formula; space group; system; theory; remark; result
4H-SiC; P63mc; B on Si's site next to Be on Si's site, 4H polytype, charge 0, spin 1/2, on the hexagonal site of Si and the hexagonal site of Si, about C1 symmetry, nucleus: C with 1 Be at 1.82 Å and 3 Si at 1.86 to 1.87 Å, with the most spin; HSE06; the cell is far too small for this state; "carbon-13 contact hyperfine coupling 9.55 MHz; b(¹³C) (where A∥ = a + 2b) 10.1 MHz; Voronoi spin population of the atom 0.096 electrons; integrated s spin density inside the atomic PAW sphere 0.003 electrons; integrated p spin density inside the atomic PAW sphere 0.058 electrons"
monoclinic hafnia; -; barium–tantalum defect pair (BaHf–TaHf), net spin 1 μB at charge -2 and 2 μB at charge -3; HSE06; "the spin is unsure; the pair isn't bound at some charges; the host also self-traps holes; such values missed their lab check"; photoluminescence linewidth at 0 K for recombination of a valence-band hole with the defect in charge state -3 0.50 eV
gaseous BMe(OMe)2; -; name: dimethoxy(methyl)borane; binary-encounter-Bethe (BEB) theory on G0W0 levels//ωB97X-D3(BJ); this method missed its lab check; total electron-impact ionization cross section at the peak 14.3 Å²
InGaZnO4 (amorphous, low density, 4.75 g/cm³); -; "O atom (of a hydroxyl; neighbours Ga at 1.87 Å (which has 4 O), Ga at 1.90 Å (4 O); H at 1.000 Å; 1.0 Å from the defect) at interstitial H (charge +1; as a hydroxyl; nearest metals Ga at 2.5 Å, Ga at 2.5 Å, Zn at 2.6 Å, In at 2.9 Å and In at 3.2 Å), 1 eV broadening, energy scale calibrated to ZnO's measured peak"; r2SCAN with a full core hole; "such values missed their lab check; a learned potential made the glass; the structure isn't a minimum in HSE06"; "E_onset (O K-edge, σ = 0.25 Mb) 534.17 eV; center of gravity of the O K-edge absorption from 528 to 548 eV 539.72 eV; photon energy at the only peak of the oxygen K-edge X-ray absorption spectrum 539.0 eV"
O vacancy with 2 N in place of 2 O beside it near the interface of orthorhombic Hf0.5Zr0.5O2(100) on amorphous Al2O3; -; 0.0 Å into the amorphous Al2O3 from interface 1; TASK; "one site in one model; a metastable level in HSE06; involves a charge at which two N have bonded as N2 or its anion; the defect moves or rebonds away from this site; a nearby site is lower; a lower state of another sort isn't counted; includes a wider rearrangement of the stack; its depth differs with its charge; the same calculation in HSE06 missed its lab check"; E(+6/+5) − E_v, orthorhombic Hf0.5Zr0.5O2 2.22 eV
Cl at an O vacancy near the interface of a HfO2/SiO2 stack on Si(001); -; 0.1 Å into the amorphous SiO2 from interface 1, the upper (001) face of Si against SiO2; HISS; "one site in one model; a metastable level in HSE06; the passivant doesn't stay bonded at the defect; its rebonding leaves an atom further out short of a bond; the same calculation in HSE06 missed its lab check"; +1/0 CTL with respect to the VBM of Si 0.59 eV
clean W(110); -; "Cl atom (in Cl3Si; bonded to Si) of the adsorbed product of the step SiCl4 → SiCl3* + Cl*, coverage 0.88 per nm²"; PBEsol ΔSCF on r2SCAN+rVV10 geometries; "its lab check passed, but had no case like this; the product may have lower forms; a charge-transfer final state, so the main line may lie higher"; Cl 2p3/2 binding energy (referenced to the Fermi level, calibrated to one measured line) 199.04 eV
reaction Al(C2H5)* + H* → Al* + C2H6* on Al/Cu-terminated θ-CuAl2(101); -; -; rev-vdW-DF2; -; "Al-C bond length in the transition state (breaking bond) 2.18 Å; C-H bond length in the transition state (forming bond) 1.55 Å; magnitude of the imaginary frequency at the transition state in the rigid-slab approximation 1308 cm^-1; transition-state net Bader charge of the adsorbate 0.12 e; ZPE difference between transition state and initial state -0.04 eV"
cubic boron phosphide; F-43m; in tension along [110], other stresses relaxed; r2SCAN; past the first instability in r2SCAN; "smallest boron–phosphorus separation at maximum stress between atoms that were neighbours at zero strain 1.94 Å; length of the longest original B–P bond at the stress maximum 2.28 Å"
alpha-quartz silicon dioxide; -; phosphorus–tin defect pair (PSi–SnSi), net spin 1 μB at charge 0 and 0 μB at charge -1, in a metastable form at charge -1; r2SCAN; such values missed their lab check; "0 K emission peak width (FWHM) for capture of a CBM electron by the 0 charge state 0.58 eV; photoluminescence linewidth at 0 K for recombination of a valence-band hole with the defect in charge state -1 0.58 eV"
clean h-La2O3(0001) surface; -; ordered monolayer of the sulfonic acid C18H38O3S (R-SO3H → RSO3* + H*, R = octadecyl, H* on a surface anion), 3.74 molecules per nm², 2 per cell; BEEF-vdW on rev-vdW-DF2 geometries; "not checked against measurements; includes a rearrangement of the surface"; grafting energy per molecule from the vapour onto the ungrafted surface (favourable when negative) -3.48 eV
H2O on Me-amd-precovered Rh(111) (2.5 Me-amd/nm²); -; 1.57 nm² cell, Me-amd: N,N'-dimethylacetamidinate; optB88-vdW//rev-vdW-DF2; the same calculation in rev-vdW-DF2 missed its lab check on clean surfaces; adsorbate binding energy (negative = attractive) -0.63 eV